Within r²SCAN+rVV10, the reaction Si-CH3 + H2S → Si-SH + CH4 of one molecule with one Si-CH3 bond in organosilicate glass (SiCOH) with two methyl groups to three Si (modelled as Si27C18O45H54) (at one 1.83 Å bond picked for a low transition state, with the attacked Si bonded to 3 O and 1 C, and the leaving C to 3 H and 1 Si at angles of 111°, 111° and 111° to the bond) (remark: not checked against measurements; the glass is a bond-switching model) is found to have an energy of the molecule beside the bond before it reacts (relative to the free gas and the empty glass) of -0.20 eV.

Within r²SCAN+rVV10//rev-vdW-DF2, the reaction SiClF3* → SiClF2* + F* on Si-terminated NiSi2(111) (remark: not checked against measurements) is found to have a reaction energy (each species adsorbed separately) of -0.72 eV.

Within transition-state theory on ωB97M-V//r²SCAN+rVV10, the reaction OH* + PhPO3H2 → C6H6O3P* + H2O (PhPO3H2 = phenylphosphonic acid) on OH-terminated amorphous Al₂O₃ (7.2 OH nm⁻²) (lateral cell area 1.11 nm², under 10 Pa of gas) (remark: not checked against measurements; one patch of a glass that a learned potential made; the slab has a lower form; with estimated vibrations) is found to have a Arrhenius activation energy of desorption of the gaseous product (250 °C) of 0.96 eV and a log10 of the rate constant of desorption of the gaseous product in s⁻¹ (250 °C) of 7.2.

the gas-phase reaction W(CO)5(PEt3) → W(CO)4(PEt3) + CO was studied in a collision-limit estimate on PBE0-D3(BJ) (remark: not checked against measurements), where its log10 of an upper bound on the high-pressure rate constant in s⁻¹ (200 °C) equals -3.7, its log10 of an upper bound on the high-pressure rate constant in s⁻¹ (300 °C) equals 0.1 and its log10 of an upper bound on the high-pressure rate constant in s⁻¹ (400 °C) equals 2.8.